Computed values

compound  functional  remark  fragmentation energy at 0 K [eV]
gas-phase elimination of the OH⁻ anion from TiO(OH)⁻ to leave TiO  ωB97M-V//ωB97X-D3(BJ)  not checked against measurements; a ground state's spin is unsure  4.02
the gas-phase dissociation Ru(PMe3)⁻ → Ru⁻ + PMe3  ωB97M-V//ωB97X-D3(BJ)  not checked against measurements; unsure, as CCSD(T) disagrees; spin-contaminated; an atom's spin-orbit lowering may be too small  0.90
gas-phase dissociation GeH2MeCl⁻ → GeH2Me + Cl⁻  ωB97M-V//ωB97X-D3(BJ)  not checked against measurements; the ion is at best metastable; a dipole-bound anion wouldn't show in this basis  0.64
dissociation of OsBr⁻ into Os and Br⁻ in the gas phase  ωB97M-V//ωB97X-D3(BJ)  not checked against measurements; includes a large, rough spin-orbit shift  1.44